crystal; space group; case; method; remark; isotropic ¹⁷O hyperfine coupling a [MHz]; axial ¹⁷O hyperfine coupling b (A∥ = a + 2b) [MHz]
θ-aluminum oxide; -; v_Al–N_O pair, charge +3, spin 1/2, on the Al site with 4 O at a mean 1.77 Å and the O site with 3 Al at a mean 1.83 Å, about Cs symmetry, nucleus: O with 3 Al at 1.76 to 1.86 Å, 2.99 Å from the atom with the most spin, mean of 2 alike; r2SCAN on HSE06 geometries; in a test radical the isotropic part was over 25% off the all-electron value; -4.60; -1.66
ordered Hf0.5Zr0.5O2; Pc; Si_Hf–La_Hf pair, polar orthorhombic phase, Hf and Zr in alternate (001) planes, charge 0, spin 1/2, about C1 symmetry, nucleus: O with 1 Si at 1.69 Å, 1 Zr at 2.26 Å and 1 La at 2.61 Å, 2.09 Å from the atom with the most spin; r2SCAN on HSE06 geometries; "a lower, rearranged state exists; in a test radical the isotropic part was over 25% off the all-electron value"; -92.7; -51.8
hexagonal lanthana; -; Sb_La center, charge +1, spin 1/2, about C3v symmetry, nucleus: O with 5 La at 2.44 to 2.82 Å, 3.21 Å from the atom with the most spin, mean of 3 alike; r2SCAN on HSE06 geometries; "this charge is never the stable one; in a test radical the isotropic part was over 25% off the all-electron value"; -9.73; -4.85
monoclinic zirconium dioxide; P2_1/c; Cl_O–Ca_Zr pair, charge 0, spin 1/2, on the O site with 3 Zr at a mean 2.09 Å, about C1 symmetry, nucleus: O with 2 Zr at 2.13 to 2.22 Å, 1 Ca at 2.31 Å, 1 Cl at 2.43 Å and 1 O at 2.44 Å, with the most spin; r2SCAN on HSE06 geometries; "this charge is never the stable one; in a test radical the isotropic part was over 25% off the all-electron value"; -86.0; -109